## copper in Fm3̄m, cubic, substitutional Al-Co pair (both on Cu sites), 108-site supercell, 2.55 Å apart, on lattice sites 2.53 Å apart, sharing 4 host neighbours
PBEsol on rescaled r²SCAN geometries results
remark: the same calculation in r2SCAN missed its lab check on indium's pairs in Cu and Ag
binding energy of the complex (positive if association is favoured): 0.142 eV

## elemental ruthenium in P6₃/mmc, hexagonal, pair of substitutional magnesium (replacing ruthenium) and interstitial carbon atoms, 96-site supercell, 3.29 Å apart, sharing 3 host neighbours, C beside 6 Ru
RPBE on rescaled r²SCAN geometries results
remark: not checked against measurements; the interaction reaches far, so further shells and periodic images may matter
binding energy of the complex (positive if association is favoured): 0.220 eV

## molybdenum in Im3̄m, cubic, complex of off-centre F_Mo with one H interstitial, 108-site supercell, 2.33 Å apart, sharing 2 host neighbours, F beside 5 Mo, H beside 4 Mo
RPBE on rescaled r²SCAN geometries results
remark: not checked against measurements; may include binding to the vacancy beside F; the interaction reaches far, so further shells and periodic images may matter
binding energy of the complex (positive if association is favoured): 0.278 eV

## nickel monosilicide in Pnma, orthorhombic, pair of substitutional As on the Si site and off-centre substitutional N on the Ni site, MnP type structure, 96-site supercell, 3.21 Å apart, on lattice sites 3.93 Å apart, sharing 1 host neighbour, N beside 3 Si and 1 Ni
PBEsol on rescaled r²SCAN geometries results
remark: not checked against measurements; may include binding to the vacancy beside N; the interaction reaches far, so further shells and periodic images may matter
binding energy of the complex (positive if association is favoured): 0.114 eV